First-principles data

With transition-state theory on rev-vdW-DF2//r2SCAN+rVV10, we obtain for the reaction MoO2Cl2 → MoO2Cl* + Cl* at a full inhibitor layer of aniline (bound by aniline → C6H6N* + ½ H2; 3.3 per nm²) on clean Ru(10-10) surface (cell footprint 0.92 nm², gas pressure set to 10 Pa) (remark: not checked against measurements; an unconfirmed saddle; its electronic state is in doubt; r2SCAN+rVV10's magnetism here may be an artefact; the inhibitors move aside, over an unknown barrier; with estimated vibrations) a log10 of the first-order rate constant for reaction of the adsorbed species, in s⁻¹, at 400 °C of 5.9.

Calculations on the reaction HfCl4 → HfCl4* (between the inhibitors) at a full inhibitor layer of aniline (bound by aniline → aniline*; 3.3 per nm²), less one molecule per cell, on amorphous HfO2 with a surface F density of 6.7 nm⁻² (cell footprint 1.19 nm², gas pressure set to 10 Pa) with transition-state theory on optB88-vdW//r2SCAN+rVV10 (remark: not checked against measurements; a lower path may exist; from a constrained structure, not a true saddle; one patch of a glass that a learned potential made; the product can fall back, so it assumes a further step that takes 1 s; the slab has a lower form; the top may be a constrained point on the way into the layer; with estimated vibrations) yield a log₁₀ of the net reaction rate per surface site (s⁻¹) at 150 °C, side reactions ignored of 4.1, a log₁₀ of the net reaction rate per surface site (s⁻¹) at 250 °C, side reactions ignored of 2.0 and a log₁₀ of the net reaction rate per surface site (s⁻¹) at 350 °C, side reactions ignored of -0.5.

Calculations on the reaction C3H7O* → C3H7* + O* at a full inhibitor layer of isopropanol (bound by iPrOH → C3H7O* + ½ H2; 3.4 per nm²) on clean Cu(111) surface (lateral cell area: 1.48 nm²) with transition-state theory on r2SCAN+rVV10 (remark: this method missed its lab check on layers' densities and losses; with estimated vibrations) yield a log10 of the forward-reaction A-factor (in 1/s) at 250 °C of 13.8 and a log10 of the forward rate constant in s⁻¹ at 250 °C of -3.9.

With rev-vdW-DF2//r2SCAN+rVV10, we obtain for bis(ethylcyclopentadienyl)ruthenium adsorbed on a full inhibitor layer of octylphosphonic acid (bound by OctPO3H2 → PC8H18O3* + ½ H2; 5.0 per nm²) on clean TiN(100) (lateral cell area: 1.78 nm²) (remark: not checked against measurements; its electronic state is in doubt) an E_ads of the molecule (negative = bound) of -0.44 eV.

Calculations on bis(1-dimethylamino-2-propoxo)copper adsorbed on a full inhibitor layer of (dimethylamino)trimethylsilane (bound by SiMe3(NMe2) + H* → SiC3H9* + C2H7N; 2.8 per nm²), less one molecule per cell, on amorphous SiO2 with 4.1 OH per nm² (1.45 nm² cell, gas at 10 Pa) with transition-state theory on HSE06-D3(BJ)//r2SCAN+rVV10 (remark: not checked against measurements; one patch of a glass that a learned potential made; the slab has a lower form; with estimated vibrations) yield a log10 θeq of the intact molecule at 250 °C, neglecting reactions of -5.1.

With transition-state theory on r2SCAN+rVV10, we obtain for the reaction WF6 → WF5* + F* at a full inhibitor layer of acetic acid (bound by AcOH → C2H3O2* + ½ H2; 7.4 per nm²) on clean W(110) surface (cell footprint 1.48 nm², gas pressure set to 10 Pa) (remark: not checked against measurements; from a constrained structure, not a true saddle; the inhibitors move aside, over an unknown barrier; the top may be a constrained point on the way into the layer; with estimated vibrations) a log10(k_rev/s⁻¹) at 400 °C of -1.2.

With r2SCAN+rVV10, we obtain for the reaction [C2H5S2]* + Ru(tmm)(CO)3 → [C2H5S2]Ru(tmm)(CO)2* + CO (Ru(tmm)(CO)3 = tricarbonyl(trimethylenemethane)ruthenium) at a full inhibitor layer of 1,2-ethanedithiol (bound by ethanedithiol + NH2* → C2H5S2* + NH3; 3.4 per nm²), less one molecule per cell, on amorphous Si3N4 with 4.3 NH2 and 4.3 NH per nm² (1.16 nm² cell) (remark: not checked against measurements; an unconfirmed saddle; its edge-sharing tetrahedra may be unusually reactive; one patch of a glass that a learned potential made; the reference layer relaxed to a lower form; the slab has a lower form) an ETS − E(separated reactants) of 1.16 eV.

Calculations on the reaction O-H* + MoCl5 → O-MoCl4* + HCl at a full inhibitor layer of trimethoxy(phenyl)silane (bound by SiPh(OMe)3 + H* → SiC8H11O2* + CH4O; 1.8 per nm²), less one molecule per cell, on amorphous Al2O3 with 7.2 OH per nm² (1.11 nm² cell, gas at 10 Pa) with transition-state theory on rev-vdW-DF2//r2SCAN+rVV10 (remark: not checked against measurements; one patch of a glass that a learned potential made; the slab has a lower form; with estimated vibrations) yield a log₁₀ of the net reaction rate per surface site (s⁻¹) at 250 °C, side reactions ignored of 4.1, a log₁₀ of the net reaction rate per surface site (s⁻¹) at 400 °C, side reactions ignored of 4.0 and a log₁₀ of the net reaction rate per surface site (s⁻¹) at 550 °C, side reactions ignored of 3.6.